formula, space group, case, experiment, theory, remark, result
Li2PPt3, No. 213, -, -, r2SCAN, -, volume 15.0 Å³/atom
Sb2SiZn, No. 122, "temperature: 300, bands: hse06, carriers: electrons, doping: 19", -, "strained cells' levels (r²SCAN, without spin-orbit coupling)", -, electrons' deformation potential 3.4 eV
AuHPd, No. 123, -, -, r2SCAN, -, net moment 0.00 μB/atom
half-Heusler HfOsTe, -, -, -, r²SCAN+rVV10, -, energy of formation -0.46 eV/atom
FeRuSi2, No. 4, -, -, r2SCAN, -, energy of formation -0.45 eV/atom
CsSb2Se4, C2/m, -, -, r2SCAN, -, volume 38.5 Å³/atom
MgBe3GeN4, P3m1, -, -, r2SCAN, -, electronic permittivity by r2SCAN 4.94
FO4Y3, No. 15, -, -, r2SCAN, -, bulk modulus 110 GPa
Au2Cl6ScTl, No. 12, -, -, HSEsol, -, computed band gap 4.22 eV
BC2Li3, No. 12, -, -, r2SCAN, -, least plasma energy over polarisations 2.34 eV; ratio of the second-greatest to the greatest of the three principal plasma energies 0.99; share of sunlight that a flat surface absorbs 37 %; transmittance of daylight through a film 10 nm thick 77 %; plasmonic quality −ε1/ε2 at 633 nm 2.80; reflectance at 633 nm 63 %
KS2Sn, No. 194, -, -, rev-vdW-DF2, -, computed band gap 0.00 eV
Al3Au4, No. 229, -, -, PBEsol, -, density 12.11 g/cm³; energy above competing phases 57 meV/atom; states at Fermi level 0.25 per eV per atom
AgLaPt4, No. 216, -, -, r2SCAN, -, energy of formation -0.79 eV/atom
HLaTe, No. 187, -, -, r2SCAN, -, shear modulus 44 GPa; Young's modulus 108 GPa
titanium diphosphate, No. 7, -, -, r²SCAN+rVV10, -, computed band gap 3.91 eV
CdI2TeZn, No. 44, -, -, HSE06, -, computed band gap 2.59 eV
hafnium triselenide, No. 11, -, -, optB86b-vdW, -, density 7.37 g/cm³; energy above competing phases -25 meV/atom; states at Fermi level 0.09 per eV per atom
AlS, Pnnm, -, -, r2SCAN, -, energy of formation -0.99 eV/atom
potassium metaaluminate, No. 33, -, -, r²SCAN+rVV10, -, shear modulus 35 GPa; Young's modulus 91 GPa
InSe3Si, No. 148, carriers: electrons, -, "PBEsol, with HSE06's band energies", -, "electron mobility from full matrix elements, along the best axis 540 cm²/(V s); electron mobility in the basal plane 540 cm²/(V s); electron mobility along c, where the crystal is tetragonal, trigonal or hexagonal 510 cm²/(V s); weighted electron mobility, the mobility times the density-of-states mass to the power 3/2 33 cm²/(V s); momentum relaxation time of electrons 49 fs; size of the Seebeck coefficient with 10¹⁸ electrons per cm³, by that model 250 μV/K"
lutetium orthoborate, No. 190, -, -, PBE0, without LO-TO splitting, top optical phonon 1263 cm-1
Br3MnTl, No. 63, -, -, r²SCAN+U+rVV10, -, volume 28.2 Å³/atom
vanadium(II) oxide, No. 194, -, "VO (rock-salt, Fm-3m): density = 5.55 g/cm³ (298 K, highly defective lattice with vacancies, pyknometry)", r²SCAN+U, -, density 5.57 g/cm³; energy above competing phases 34 meV/atom
half-Heusler FeTeZr, -, -, -, PBEsol, -, net moment 0.00 μB/atom